DFT results

When a neutral Se interstitial in La2AsSe (P4/mmm) (32-atom cell, from the pure elements) is calculated with hybrid DFT (HSE06) (remark: doubtful: it includes the strain energy of another functional's geometry), the formation energy is 0.87 eV. We ran DFT (r2SCAN) on Ba2Mg5Si3 (barium magnesium silicide) (P4mm, #99) and found that its volume is 25.5 Å³ per atom. When a neutral Ru antisite on the Al site (Ru_Al) in RuCu3Al8 intermetallic (Pm-3m, #221) (24-atom cell, from the pure elements) is calculated with BEEF-vdW (remark: doubtful: it includes the strain energy of another functional's geometry), the formation energy is 0.95 eV. We ran DFT (PBEsol) on a slab model of the (100) surface of CaPd2InGa intermetallic (about 9 Å thick (on the ordered crystal's own axes), with Sn for the outermost Ga) and found that its mean distance to the nearest neighbour is 2.636 Å, its height between the outermost atoms is 7.508 Å and its distance from a replaced site to the nearest atom of the rest of the film is 2.587 Å. When Ag2PdF4 (silver palladium fluoride) (P21/c, #14) is calculated with OFR2 (remark: doubtful: it includes the strain energy of another functional's geometry), the formation energy is -1.09 eV per atom. When the BaPdSiGe2(100) surface (I4mm, #107) (9.0 Å film) is calculated with DFT (r2SCAN), the surface energy is 0.76 J/m². When Ba2SrAlO (P4/mmm) is calculated with DFT-LDA, the volume is 28.8 Å³ per atom. When μ-Ta6Ni7 is calculated with MACE-MPA-0 (machine-learned potential), the elastic constant C44 is 67.73 GPa, the Poisson's ratio (Hill average) is 0.325, the longitudinal speed of sound in a polycrystal is 4.729 km/s, the transverse speed of sound in a polycrystal is 2.409 km/s and the elastic Debye temperature is 333.8 K. We ran HISS on a nanosheet of CuC3NH4I (P-1, #2) (2 layers) and found that its ionization potential is 5.49 eV. We ran r2SCAN+D3(BJ)+SOC on the (101) surface of WIr5Al4 intermetallic (P4/mmm, #123) (11.4 Å film) and found that its calculated band gap is 0.00 eV. We ran DFT (r2SCAN) on the CoAsTe(001) surface (P213, #198) (11.8 Å film) and found that its ionization potential is 4.90 eV. When ErH3O3 (P63/m, #176) is calculated with HISS (remark: not the ground state), the net magnetic moment is 0.43 μB per atom. We ran PET-OMat-S (machine-learned potential) on Co3Pd intermetallic (P-6m2, #187) and found that its volume is 12.1 Å³ per atom. When Ga4Bi3SbS8 (R-3m, #166) is calculated with DFT (r2SCAN), the volume is 23.3 Å³ per atom. When a neutral Zn vacancy (V_Zn) (5-fold site) in Y2Zn5Si (yttrium zinc silicide) (P21/m, #11) (32-atom cell, from the pure elements) is calculated with DFT (PBEsol), the formation energy is 1.49 eV. We ran TASK on CuHg2GaSe4 (Fmm2) and found that its calculated band gap is 0.20 eV. We ran HISS on the (100) surface of Zr2PtGe (P21/m) (10.2 Å film) and found that its work function is 3.91 eV. We ran DFT (PBEsol) on a slab model of the (100) surface of MgMnGe (magnesium manganese germanide) (about 8 Å thick, with In for the outermost Mg) and found that its mean distance to the nearest neighbour is 2.552 Å, its height between the outermost atoms is 6.183 Å and its distance from a replaced site to the nearest atom of the rest of the film is 2.883 Å. We ran SCAN+rVV10 on ordered GaTe0.5Se0.5 (P2/m, #10) and found that its formation energy is -0.45 eV per atom. We ran DFT-LDA on Nb2In5 (P4/mbm) and found that its density of states within about 0.4 eV of the Fermi level is 0.457 states/eV per atom. We ran DFT (r2SCAN) on a neutral Al vacancy (V_Al) (next to 8 Al, 2 Mo, 1 Ta and 1 Ti) in TiTaMo2Al8 intermetallic (Imm2, #44) (36-atom cell, from the pure elements) and found that its formation energy is 1.36 eV. We ran PET-OMAD-S (machine-learned potential) on a substitutional W impurity at the Nb site (W_Nb) in Zr3NbC2N2 (P-6m2, #187) (1 in 4) and found that its substitution energy is 0.73 eV. We ran WC on ordered Mo0.75W0.25Pt (Fmm2, #42) and found that its density of states within about 0.4 eV of the Fermi level is 0.676 states/eV per atom. When a neutral Hf vacancy (V_Hf) (site 2 of 4) in Hf4TaSSe9 (P1, #1) (30-atom cell) is calculated with HSE06+D3(BJ) (remark: doubtful: the cell, or its vacuum, may be too small for this result), the density of states within about 0.4 eV of the Fermi level is 0.048 states/eV per atom. When Ir substituting for Mg in karrooite (MgTi2O5) (Cmcm) (1 in 6) is calculated with DFT (PBEsol), the lattice constant a is 3.770 Å, the lattice constant b is 9.635 Å, the lattice constant c is 9.995 Å, the mean distance from the doped site to its 6 nearest neighbours is 2.042 Å and the change in volume per atom is 0.445 %. When the (10-10) surface of MgTiN2 (R-3m) (4.3 Å film) is calculated with DFT (PBEsol), the work function is 3.94 eV. We ran DFT (r2SCAN) on Cr2Hf2C3 (chromium hafnium carbide) (C2/m, #12) and found that its calculated band gap is 0.00 eV. We ran HSE06+D3 on a nanosheet of ordered GaSe0.75S0.25 (Pmc21, #26) (2 layers) and found that its calculated band gap is 2.60 eV. We ran DFT (r2SCAN) on NbMnFeAl intermetallic (F-43m, #216) and found that its lattice constant a is 6.144 Å. We ran TASK on a substitutional Mo impurity at the Si site (Mo_Si) in CdI2-type SiS2 (1 in 9) and found that its net spin moment of the cell is 2 μB and its largest spin moment on one atom is 1.757 μB. We ran hybrid DFT (HSE06) on the (100) surface of KH2NiPO5 (Pmn21) (5.5 Å film) and found that its net magnetic moment is 0.20 μB per atom. When a neutral Ge vacancy (V_Ge) (3-fold site) in Y3Pt4Ge4 (yttrium platinum germanide) (C2/m, #12) (33-atom cell) is calculated with vdW-DF2, the density of states within about 0.4 eV of the Fermi level is 0.428 states/eV per atom.